DFT results

clean α-Al$_2$O$_3$(0001), surface Al atom (bonded to 3 O, and to S of the adsorbate; 0.3 Å above the adsorbate-free surface's top heavy atom) beside intact adsorbed EtSH, at a coverage of 0.73/nm² / r2SCAN ΔSCF on r2SCAN+rVV10 geometries (remark: its lab check passed, but had no case like this; its calibration, in a metal, may not carry over) / binding energy E$_b$ of the aluminum 2p3/2 level with respect to the vacuum level of the surface without adsorbates (calibrated to one measured line) 78.41 eV
pristine NiAl(110), surface Al atom (bonded to 6 Ni and 2 Al, and to N of the adsorbate; 0.2 Å above the adsorbate-free surface's top heavy atom) beside intact adsorbed MeNH2, at a coverage of 1.08/nm² / PBEsol ΔSCF on r2SCAN+rVV10 geometries (remark: its lab check passed, but had no case like this; its calibration, in a metal, may not carry over) / E$_B$(Al 2p3/2) (E$_F$ = 0, calibrated to one experimental line) 72.77 eV
pristine AlN(10-10), surface Al atom (bonded to 3 N, and to C of the adsorbate; 0.1 Å below the adsorbate-free surface's top heavy atom) beside intact adsorbed CO, at a coverage of 1.08/nm² / PBEsol ΔSCF on r2SCAN+rVV10 geometries (remark: its lab check passed, but had no case like this; its calibration, in a metal, may not carry over) / binding energy E$_b$ of the aluminum 2p3/2 level with respect to the vacuum level of the surface without adsorbates (calibrated to one measured line) 78.02 eV
Al(111) (clean surface), surface Al atom (bonded to 7 Al, and to Cl and Mo of the adsorbate; 0.3 Å above the adsorbate-free surface's top heavy atom) beside the adsorbed product of the step MoCl5 → MoCl4* + Cl*, at a coverage of 0.91/nm² / r2SCAN ΔSCF on r2SCAN+rVV10 geometries (remark: its lab check passed, but had no case like this; the product may have lower forms) / E$_B$(Al 2p3/2) (E$_F$ = 0, calibrated to one experimental line) 73.19 eV / binding energy offset of the aluminum 2p3/2 photoemission peak from the substrate's own peak 0.54 eV / initial-state part of BE(Al 2p3/2) − BE(substrate Al 2p3/2) 0.49 eV / final-state (screening) contribution to the Al 2p3/2 binding energy shift from the substrate line 0.05 eV
bare RuAl(110), surface Al atom (bonded to 6 Ru and 4 Al, and to Si of the adsorbate; 0.1 Å above the adsorbate-free surface's top heavy atom) beside intact adsorbed SiI4, coverage 1.00 per nm² / PBEsol ΔSCF on r2SCAN+rVV10 geometries (remark: its lab check passed, but had no case like this; its calibration, in a metal, may not carry over; at best metastable, as a reacted form is lower) / E$_B$(Al 2p3/2) (E$_F$ = 0, calibrated to one experimental line) 71.98 eV
α-cristobalite SiO$_2$(101) surface with 4.9 single silanol groups per nm², Al atom (bonded to 3 Cl, and to O of the surface) of intact adsorbed AlCl3, at a coverage of 0.61/nm² / PBEsol ΔSCF on r2SCAN+rVV10 geometries (remark: its lab check passed, but had no case like this; its calibration, in a metal, may not carry over) / binding energy E$_b$ of the aluminum 2p3/2 level with respect to the vacuum level of the surface without adsorbates (calibrated to one measured line) 80.79 eV